Simulation summary

monoclinic HfO2 (P21/c), La on Hf's site next to interstitial H, charge -2, C1 symmetry
functional: RPBE at r²SCAN's lattice
⟨d(H–Hf)⟩ (defect H, 2 neighbors, 96-site cell, 1 k-point): 2.073 angstrom